Simulation summary

compound	system	functional	CQ(¹¹⁵In) [MHz]	quadrupole asymmetry parameter	net spin within the atom's Voronoi cell [electrons]	s contribution to the site's PAW-sphere spin magnetisation [electrons]	integrated p spin density inside the atomic PAW sphere [electrons]	atomic d spin population ρd (PAW sphere) [electrons]
bixbyite In2O3	vacancy on the indium sublattice (VIn), charge 0, spin 1/2, on the In site with 6 O at a mean 2.19 Å, about C2 symmetry, nucleus: In with 6 O at 2.13 to 2.47 Å, 2.47 Å from the atom with the most spin, mean of 2 alike	DFT-HSE06	217	0.37	-0.001	-0.001	-0.001	0.001